{"compound": "B at the coherent Rh(111)/Ru(0001) interface", "system": "one solute atom per 0.75 nm², matched at 1:1 surface cells, rotated by 0°, Ru strained by -0.6% and -0.6%", "method": "RPBE", "remark": "the same calculation in r2SCAN missed its lab check; an idealized interface, with no sites tried inside the Ru; the conductor would break within itself first", "Rice-Wang change in the work of separation per solute atom (negative if embrittling) (solute on the Ru fracture surface) [eV]": 0.31}
{"compound": "silicon atom replacing aluminum at the Σ3 [11̄0](111) symmetric tilt grain boundary in RhAl of CsCl type", "system": "one solute atom per 0.61 nm²", "method": "DFT-PBEsol", "remark": "not checked against measurements; the fracture surfaces are metastable", "Rice-Wang change in the work of separation per solute atom (negative if embrittling) (solute at its most stable site on either fracture surface) [eV]": -0.59}
{"compound": "Ag atom at the Cu/Ta₂N coincidence interface with Cu(111) parallel to Ta-terminated trigonal Ta₂N(0001)", "system": "one solute atom per 0.72 nm², matched at 13:9 surface cells, rotated by 13.9°, Ta2N strained by -1.2% and -1.2%", "method": "DFT-PBEsol", "remark": "the same calculation in r2SCAN missed its lab check; an idealized interface, with no sites tried inside the Ta2N; the conductor would break within itself first", "Rice-Wang change in the work of separation per solute atom (negative if embrittling) (solute on the Cu fracture surface) [eV]": -0.39}
{"compound": "Cl solute at the (112̄2)[11̄00] symmetrical tilt grain boundary in hcp Ru", "system": "one solute atom per 0.95 nm²", "method": "DFT-r2SCAN", "remark": "only its sign was checked against measurements; the host has moments that may be an artifact", "Rice-Wang change in the work of separation per solute atom (negative if embrittling) (solute at its most stable site on either fracture surface) [eV]": -5.75, "change in the work of separation per area (solute at its most stable site on either fracture surface) [J/m²]": -0.97}